Simulation summary

[r²SCAN+rVV10 with HSE06 band edges] triclinic Te₃SeO₈(001)/tetragonal CuInSe₂(110): valence band step from CuInSe₂ to Te₃SeO₈ = -2.45 eV, conduction band step from CuInSe₂ to Te₃SeO₈ = 0.729 eV
[r²SCAN+rVV10 with HSE06 band edges] MgCl2 on Bi2Te2Se (remark: this method failed a lab check: barrier for holes): valence band step from MgCl₂ to Bi₂Te₂Se = 3.59 eV
[DFT-r2SCAN] fcc Co, partner: MgO(001), face: (1 0 0): r2SCAN-calculated adhesion work W_adh at the interface with MgO(001) = 0.50 J/m^2
[r²SCAN+rVV10 with HSE06 band edges] cubic Nb(110) contact on tetragonal MgAs₄(100) (remark: this method failed a lab check: a barrier's change between two metals on one substrate): electron Schottky barrier = 0.811 eV, hole Schottky barrier = 0.592 eV
[r²SCAN+rVV10] trigonal Te(10-10) deposited on rhombohedral ZnSnO₃(11-20): ideal work of separation (W_sep) = 0.632 J/m^2, shortest film–substrate distance = 2.24 angstrom, interface dipole (ID) = -1.17 eV
[r²SCAN+rVV10] orthorhombic W₂C(101) deposited on orthorhombic Pb₃O₄(110) (remark: this method failed a lab check: work of separation): ideal work of separation (W_sep) = 3.58 J/m^2
[r²SCAN+rVV10] hexagonal WN(0001) deposited on monoclinic TiS₃(001) (remark: this method failed a lab check: work of separation): ideal work of separation (W_sep) = 3.24 J/m^2
[DFT-r2SCAN] orthorhombic Co₄GeB [Pnma, No. 62] (remark: the magnetic order is undecided): total magnetic moment per atom = 0.0 Bohr magnetons per atom
[DFT-r2SCAN] tetragonal ordered ZnSe₀.₂₅S₀.₇₅ [I-42m, No. 121]: formation enthalpy = -0.9 eV per atom
[r²SCAN+rVV10] Fm-3m PbF2(111) on P63/mmc Li3P(0001): ideal work of separation (W_sep) = 1.05 J/m^2, shortest film–substrate distance = 1.77 angstrom, interface dipole (ID) = 0.847 eV
[r²SCAN+rVV10] cubic LaPd₃(110) deposited on tetragonal BaTe₂(101) (remark: this method failed a lab check: work of separation): ideal work of separation (W_sep) = 2.06 J/m^2
[r²SCAN+rVV10] tetragonal Mo₅Si₃(110) deposited on rhombohedral RbLaS₂(10-11) (remark: this method failed a lab check: work of separation): ideal work of separation (W_sep) = 1.27 J/m^2
[r²SCAN+rVV10] Cu(001) on Nb₂C(01−12): separation work = 3.29 J/m^2, W_ad (capped at 2γ_metal) = 3.29 J/m^2, contact angle = 51.0 degrees, interlayer distance at the interface = 1.74 angstrom
[r²SCAN+rVV10] ZnPS₃/phosphorene bilayer: binding energy between the layers = 15.9 meV/Å^2, van der Waals gap = 3.52 angstrom, interfacial dipole shift = -0.0705 eV
[r²SCAN+rVV10] tetragonal CuInTe₂(110) deposited on tetragonal AgAlTe₂(110): ideal work of separation (W_sep) = 0.890 J/m^2, shortest film–substrate distance = 2.60 angstrom, interface dipole (ID) = -0.0733 eV
[r²SCAN+rVV10] cubic KBr(110) deposited on cubic CeO₂(110), fit 2: ideal work of separation (W_sep) = 0.589 J/m^2, shortest film–substrate distance = 2.60 angstrom, interface dipole (ID) = 0.135 eV
[r²SCAN+rVV10 with HSE06 band edges] P63/mmc NiSb(10-11) on R-3m RbNdO2(10-14) (remark: this method failed a lab check: a barrier's change between two metals on one substrate; 4f levels left out): electron Schottky barrier = 2.11 eV, hole Schottky barrier = 2.68 eV
[HSE06 with r²SCAN's spin-orbit shift] InOCl on SnS: computed E_g(SnS) = 2.13 eV, computed E_g(InOCl) = 4.25 eV
[HSE06 with spin–orbit coupling] ZnSe/Zn0.5625Cd0.4375S on GaAs(110): conduction band step from ZnSe to Zn₀.₅₆₂₅Cd₀.₄₃₇₅S = -0.338 eV, valence band step from Zn₀.₅₆₂₅Cd₀.₄₃₇₅S to ZnSe = 0.577 eV, computed E_g(ZnSe) = 2.32 eV, computed E_g(Zn₀.₅₆₂₅Cd₀.₄₃₇₅S) = 2.56 eV
[r²SCAN+rVV10] cubic Ca₂Nb₂O₇(110) deposited on cubic InP(110): ideal work of separation (W_sep) = 0.176 J/m^2, shortest film–substrate distance = 1.68 angstrom, interface dipole (ID) = -1.23 eV
[r²SCAN+rVV10] hexagonal WN(10-10) deposited on monoclinic ZrO₂(110): shortest film–substrate distance = 1.89 angstrom, interface dipole (ID) = 1.85 eV
[r²SCAN+rVV10] Fm-3m PbS(100) on Fm-3m CaSe(100), fit 2: ideal work of separation (W_sep) = 0.421 J/m^2, shortest film–substrate distance = 3.06 angstrom, interface dipole (ID) = 0.144 eV
[r²SCAN+rVV10] cubic ZrMo₂(111) deposited on trigonal ZrTe₂(0001): ideal work of separation (W_sep) = 2.00 J/m^2, shortest film–substrate distance = 2.65 angstrom, junction contact potential = -1.41 eV
[r²SCAN+rVV10 with HSE06 band edges] orthorhombic ZnSb(001)/rhombohedral SnSb₂Te₄(0001): valence band step from SnSb₂Te₄ to ZnSb = 0.318 eV